r2SCAN+rVV10 run on one Nb atom on free-standing monolayer 1T-HfSe2 with two Se vacancies, one in each face and as close as they can be, at the transition state for passing through (remark: the spin state depends on the k-mesh) finished: Hirshfeld spin population of Nb, N↑ − N↓ = 0.72 Bohr magnetons, total magnetic moment = 1 Bohr magnetons
PBEsol on HSE06 geometries run on sapphire (Al2O3), Ca_Al–F_O complex, charge -1, spin 1/2, about C1 symmetry, nucleus: F with 1 Al at 1.72 Å and 1 Ca at 2.09 Å, part of the defect, 2.66 Å from the atom with the most spin (remark: this charge is never the stable one) finished: Voronoi spin population of the atom = 0.125 electrons
BEEF-vdW on rescaled rev-vdW-DF2 geometries run on Nb substituted for one Ti atom 2.2 Å below the TiN(100) surface (remark: the same calculation in rev-vdW-DF2 missed its lab check on pure metals; run without spin, though it may be magnetic) finished: ΔE_sub (Nb from Nb(s), Ti to Ti(s)) = 1.48 eV
r²SCAN run on amorphous In-Ga-O with In:Ga = 1:2, O vacancy with one H 3.7 Å away (charge 0; as H on metal; the missing O was bonded to 3 Ga; the metals nearest to the vacant site are Ga at 1.7 Å, In at 2.2 Å, In at 2.3 Å, In at 3.0 Å and Ga at 3.4 Å) (remark: not checked against measurements; a learned potential made the glass; this form is never the stable one in HSE06) finished: rms width of the whole ESR spectrum from In, Ga and H hyperfine coupling = 91.1 mT, RMS field spread σB of the whole In, Ga and H EPR hyperfine pattern about its center of gravity (largest single-nucleus contribution excluded) = 44.4 mT, fractional spin participation ratio in a supercell of approximately 180 atoms = 0.041
RPBE ΔSCF on r2SCAN+rVV10 geometries run on pristine Ir(111), Ta atom (bonded to 5 F, and to Ir of the surface) of intact adsorbed TaF5, surface coverage 0.98 nm⁻² (remark: its lab check passed, but had no case like this; its calibration, in a metal, may not carry over; less sure for a transition metal in a compound) finished: EB(Ta 4f7/2) (EF = 0, calibrated to one experimental line) = 25.78 eV
PBE0-D3(BJ)/SMD//B3LYP-D4 run on Ti–N hydrolysis step in wet etching of surface-oxidized titanium nitride by aqueous acid (H3O⁺ on the TiF3-NH2 cluster), 3 extra explicit H2O, [etchant] = 1 M, hydrolysis pathway (remark: this method missed its lab check; the metal has fewer neighbors than in many solids, so may react far more easily than its film; the metal may hold too few waters; ωB97M-V's barriers on metals are below measured ones) finished: Gibbs free energy barrier at 25 °C (largest rise from the reactants or any preceding minimum) = 70.9 kJ/mol, log10 of the Eyring rate constant per bond (s⁻¹) at 25 °C and 1 M etchant = 0.4
r²SCAN run on bixbyite Sc2O3, N_O–H_i complex, minimum-energy configuration at every charge state (remark: the pair may not be bound; the supercell may bias an open shell's anisotropy; not checked against measurements) finished: minimum dE_f/dε over defect orientations for biaxial tensile strain in the (001) plane, q = +3, EF at the VBM = -208 meV/%, biaxial strain coefficient of the defect formation energy ((001) plane, tensile positive), highest value over all orientations, charge state +3, Fermi energy at the valence-band edge = -21 meV/%, strain derivative of the defect formation energy for uniaxial stress along [110] (tensile strain positive), charge state +3, EF at the VBM, minimum over defect orientations = -99 meV/%, upper limit over orientations of the formation energy vs. tensile strain slope, uniaxial stress along [110], charge +3, Fermi energy at the valence band edge = 21 meV/%
HSE06 ΔSCF on r2SCAN geometries run on molybdenite (MoS2) (P6_3/mmc), Cl_S–Se_S complex, 2H polytype, at the measured lattice, charge +1, atom: Se with 3 Mo at 2.52 Å and 6 S at 3.18 Å, part of the defect (remark: such values missed their lab check, which had only other elements) finished: Se 3d BE shift referenced to the selenium-on-sulfur defect with charge 0 = 0.48 eV